Calculated properties

Within r2SCAN on r2SCAN+rVV10 geometries, a surface Zn atom (bonded to 4 O; 1.1 Å below the adsorbate-free surface's top heavy atom) beside intact adsorbed WF6 on amorphous InGaZnO4 with a surface OH density of 6.9 nm⁻² (θ = 0.86 nm⁻²) (remark: one small patch, and a learned potential made the glass; the surface is metastable, as it has a lower form; a bond of the surface opens) is found to have a Bader charge of Zn (ground state) of 1.33 e and a Bader charge of Zn (with the core hole, counting its charge) of 1.93 e.
A surface Zn atom (bonded to 3 O, and to O of the adsorbate; 1.2 Å below the adsorbate-free surface's top heavy atom) beside reacted EtOH (split into C2H5O (on Zn) and H (on O)) on hydroxylated (0001) surface of wurtzite ZnO with 5.6 bridging OH groups per nm² (θ = 0.92 nm⁻²) was studied in r2SCAN on r2SCAN+rVV10 geometries (remark: the slab has an unscreened polarization field; other products may be lower), where its Bader charge of Zn (ground state) equals 1.29 e and its Bader charge of Zn (with the core hole, counting its charge) equals 1.87 e.